{"compound": "M'-type GdTaO₄", "method": "r2SCAN+rVV10", "elongation of the equilibrium shape": 1.37, "flatness of the equilibrium shape": 1.14, "share of the equilibrium shape on its main form of face [%]": 42, "mean surface energy of the equilibrium shape [J/m²]": 1.239, "formation energy of a 5 nm particle [eV per atom]": -3.445, "sphericity of the equilibrium shape": 0.89}
{"compound": "Zr₃C₂", "space_group": "R-3m, #166", "method": "r2SCAN", "elongation of the equilibrium shape": 1, "flatness of the equilibrium shape": 1.47, "mean surface energy of the equilibrium shape [J/m²]": 1.71, "formation energy of a 5 nm particle [eV per atom]": -0.616}
{"compound": "Fe₄Ni₅", "space_group": "I4/mmm, #139", "method": "r2SCAN", "elongation of the equilibrium shape": 1.002, "flatness of the equilibrium shape": 1, "share of the equilibrium shape on its main form of face [%]": 51, "mean surface energy of the equilibrium shape [J/m²]": 2.33, "formation energy of a 5 nm particle [eV per atom]": 0.125, "sphericity of the equilibrium shape": 0.95}
{"compound": "ScZr5N6", "space_group": "C2/m", "method": "r2SCAN", "elongation of the equilibrium shape": 1, "flatness of the equilibrium shape": 1.001, "mean surface energy of the equilibrium shape [J/m²]": 1.58, "formation energy of a 5 nm particle [eV per atom]": -1.826, "sphericity of the equilibrium shape": 0.81}
{"compound": "Ag₂Al₅", "space_group": "R-3m, #166", "method": "r2SCAN", "elongation of the equilibrium shape": 1.31, "flatness of the equilibrium shape": 1, "mean surface energy of the equilibrium shape [J/m²]": 0.814, "formation energy of a 5 nm particle [eV per atom]": 0.102, "sphericity of the equilibrium shape": 0.87}
{"compound": "pyrochlore Y₂V₂O₇", "method": "r2SCAN", "elongation of the equilibrium shape": 1, "flatness of the equilibrium shape": 1, "mean surface energy of the equilibrium shape [J/m²]": 0.96, "formation energy of a 5 nm particle [eV per atom]": -3.156}
{"compound": "ZrCoGa₅", "space_group": "P4/mmm, #123", "method": "r2SCAN+rVV10", "elongation of the equilibrium shape": 1, "flatness of the equilibrium shape": 1.07, "mean surface energy of the equilibrium shape [J/m²]": 1.369, "formation energy of a 5 nm particle [eV per atom]": -0.256, "sphericity of the equilibrium shape": 0.93}
{"compound": "LaV₃O₉", "space_group": "P2₁/m, #11", "method": "r2SCAN", "elongation of the equilibrium shape": 1.03, "flatness of the equilibrium shape": 1.4, "share of the equilibrium shape on its main form of face [%]": 32, "mean surface energy of the equilibrium shape [J/m²]": 0.484, "formation energy of a 5 nm particle [eV per atom]": -2.782, "sphericity of the equilibrium shape": 0.89}